DFT results

Li4TlBiO6 (No. 5) by r2SCAN (remark: no self-trapped carrier was found) → self-trapping energy E_ST for electrons 0.00 eV
double perovskite NaBa2ReO6 by r2SCAN → self-trapping energy E_ST for electrons 0.24 eV, depth of the electron polaron state below the conduction band minimum 1.06 eV
Tl2TiO5 (No. 62) by r2SCAN (remark: no self-trapped carrier was found) → self-trapping energy E_ST for electrons 0.00 eV
orthorhombic perovskite CaTiO3 by r2SCAN (remark: no self-trapped carrier was found) → self-trapping energy E_ST for electrons 0.00 eV
NaTiO(PO4) (P21/c) by r2SCAN → self-trapping energy E_ST for electrons 0.74 eV, depth of the electron polaron state below the conduction band minimum 1.66 eV
cubic perovskite KTaO3 by r2SCAN (remark: no self-trapped carrier was found) → self-trapping energy E_ST for electrons 0.00 eV
KLaNb4O12 (No. 38) by r2SCAN (remark: no self-trapped carrier was found) → self-trapping energy E_ST for electrons 0.00 eV
Ta3O6N (No. 205) by r2SCAN (remark: no self-trapped carrier was found) → self-trapping energy E_ST for electrons 0.00 eV, electron self-trapping energy at a metal or metalloid site 0.00 eV
layered LiNbO2 by r2SCAN (remark: no self-trapped carrier was found) → self-trapping energy E_ST for electrons 0.00 eV
CaTiSiO5 (C2/c) by r2SCAN → self-trapping energy E_ST for electrons 0.58 eV, depth of the electron polaron state below the conduction band minimum 1.51 eV, Ti-centered electron polaron level depth 1.51 eV
NaAg3Ge2O6 (No. 193) by r2SCAN (remark: no self-trapped carrier was found) → self-trapping energy E_ST for electrons 0.00 eV
TlBa2NbO6 (No. 225) by r2SCAN (remark: no self-trapped carrier was found) → self-trapping energy E_ST for electrons 0.00 eV
Rb3Al3TiO8 (No. 62) by r²SCAN+rVV10 → self-trapping energy E_ST for electrons 1.04 eV, depth of the electron polaron state below the conduction band minimum 2.31 eV, Ti-centered electron polaron level depth 2.31 eV
AlTaO4 (No. 109) by r2SCAN → self-trapping energy E_ST for electrons 0.26 eV, depth of the electron polaron state below the conduction band minimum 1.23 eV
Li2ZrO3 (No. 70) by r2SCAN → self-trapping energy E_ST for electrons 0.77 eV, depth of the electron polaron state below the conduction band minimum 2.20 eV, Zr-centered electron polaron level depth 2.20 eV
BiMg2VO6 (No. 62) by r2SCAN → self-trapping energy E_ST for electrons 0.80 eV, depth of the electron polaron state below the conduction band minimum 1.82 eV, electron self-trapping energy at a metal or metalloid site 0.80 eV